DFT results

When C-site Cl at the C-core 90° partial (Shockley type, basal plane) in silicon carbide (SiC) in No. 186 (4H polytype, Burgers vector 1/3⟨1-100⟩, line along ⟨11-20⟩, glide plane (0001), core structure: glide set, with the single-period reconstruction, one defect per 12.3 Å of line) is calculated with HSE06 on r²SCAN geometries (remark: the same calculation in r2SCAN missed its lab check in Si; the clean core has a lower form, which was corrected for), the dislocation binding energy with the Fermi level at the middle of the band gap, positive if attractive, defect charge +3 in the bulk and +1 at the dislocation core is 2.83 eV, the dislocation binding energy of the defect with charge +2, positive if attractive is 2.90 eV, the dislocation binding energy of the defect with charge +1, positive if attractive is 3.76 eV and the dislocation binding energy of the defect with charge -1, positive if attractive is 4.29 eV.
When titanium on the silicon site at the undissociated 60° dislocation in silicon (Si) in No. 227 (Burgers vector 1/2⟨110⟩, line along ⟨110⟩, glide plane (111), core structure: glide set, with a 5/7 ring and its core atoms paired along the line, one defect per 15.4 Å of line) is calculated with HSE06 on r²SCAN geometries (remark: the same calculation in r2SCAN missed its lab check), the dislocation binding energy of the defect with charge 0, positive if attractive is 1.51 eV.